Calculated properties

Ba2FeO6Sn in Fm-3m, no. 225
functional: r2SCAN
average spin moment ms per Fe site including the moments it induces: 3.98 μ_B